PtTiCuAl₃ (space group Pmm2) | DFT (r2SCAN) | density ρ 6.347 g/cm³ | nearest-neighbor distance averaged over all atoms 2.523 Å | lattice parameter a 4.095 Å | unit cell dimension b 4.131 Å | lattice constant c 5.993 Å | average distance from the Ti site to its 10 nearest neighbors 2.778 Å